Simulation summary

A Zn atom (neighbours O at 1.93, 1.98 and 2.08 Å; H at 1.60 Å; nearest metal Ga at 2.94 Å; 1.6 Å from the defect) at interstitial H (charge -1; as H on metal; nearest metals Zn at 1.6 Å, Zn at 1.7 Å, Ga at 2.7 Å, Zn at 3.1 Å and In at 3.1 Å) in low-density a-InGaZnO4 (ρ = 5.24 g/cm³) was studied in LAK ΔSCF on r2SCAN geometries (remark: not checked against measurements; a learned potential made the glass; usually not the lowest form at this charge; without the cell's charged background, about 0.2 eV higher per unit of positive charge), where its Zn 2p binding energy relative to the average for zinc in the defect-free film equals -0.44 eV.